Computed values

crystal	space group	case	theory	remark	result
Co3SiGe2	P-3m1	-	RPA@PBEsol	doubtful: it includes the strain energy of another functional's geometry	formation enthalpy -0.03 eV per atom
Fe2NiSn	P4/mmm	-	PBEsol	-	frequency of the lowest Γ-point optical mode (negative values denote imaginary frequencies) 133.1 cm-1
CdIn2SnAs3P	P1	-	PBEsol	-	formation enthalpy -0.13 eV per atom
Cd3HgZn4S8	R3m	-	r2SCAN	-	volume 22.5 Å³ per atom
Sn3Pb3Se2Te4	Cm	-	r²SCAN+rVV10	-	formation enthalpy -0.43 eV per atom
MnLi2SiTe4	I-42m	-	PBEsol+SOC	-	maximum atom-resolved spin moment 4.135 μB; maximum on-site orbital magnetic moment (absolute value) 0.050 μB
CuTa2Sb3	P-4m2	-	rev-vdW-DF2	-	volume 20.3 Å³ per atom
FeGaZn	Pmmm	-	MACE-MPA-0 (machine-learned potential)	-	formation enthalpy -0.08 eV per atom
SnPtSSe3	Cm	-	HSE06+D3	-	calculated band gap E_g 1.33 eV
Ni8Mg	I4/mmm	-	PBEsol+SOC	-	magnetic moment 0.40 μB/atom
LaScO	P4/nmm	-	r2SCAN	-	volume 25.4 Å³ per atom
TiRuCu	I4mm	-	AM05	-	DOS near E_F (about ±0.2 eV) 0.899 states/eV per atom; average v_F 2.361 10⁵ m/s
Sc4ZrAg5	P4/mmm	-	r²SCAN+SOC	-	DOS near E_F (about ±0.2 eV) 0.880 states/eV per atom
Ba2ScTaO6	P4/mmm	-	r2SCAN	doubtful	electron effective mass 0.47 m₀
Sn2SSe	-	two-dimensional structure, ε_biax = +0.75% in plane	PBE0@PBE	-	EA 2.86 eV
NaLiTa2O6	R3	R3-ordered, unlike-pair fraction 46%	HSE06	-	calculated band gap E_g 6.29 eV
FeIr6Cu	P4/mmm	lattice fixed to that of FePt6Cu	PBEsol	-	average nearest-neighbor distance 2.700 Å; mean bond length between the Ir site and its 12 nearest neighbours 2.719 Å
Bi2Sn3Sb6	R3m	pressure: 1 GPa	PBEsol	-	volume 29.2 Å³ per atom
Rb2LiNF6	Fm-3m	-	r2SCAN	-	volume 12.9 Å³ per atom
BaSrY2O5	P-1	(001)-plane biaxial strain: -0.75%	PET-OMat-S (machine-learned potential)	-	E_strained − E_unstrained 0.860 meV/atom; mean in-plane stress σ_∥ (positive = tensile) -1.089 GPa
La3SnN2	I4/mmm	pressure: 1 GPa	PBEsol	-	volume 23.5 Å³ per atom
MgSnCl6	P312	-	N12-SX	-	calculated band gap E_g 3.21 eV
MnPt6Zn	P4/mmm	-	PBEsol	-	volume 14.5 Å³ per atom
Ag4AlGa	Pmc21	-	rMS-RPBEl	-	DOS near E_F (about ±0.4 eV) 0.228 states/eV per atom